DFT results

Formula & Symmetry & System & Functional & Zero-frequency IPA refractive index n(0) including spin–orbit interaction & Static birefringence Δn (IPA, with SOC) \\
\hline
NaLuO2 & I41/amd & gap: HSE06, wavelength: 589, thickness: 500 & PBE with spin-orbit coupling, by independent particles and with the shift to HSE06's gap, at long wavelengths & 1.89 & 0.025 \\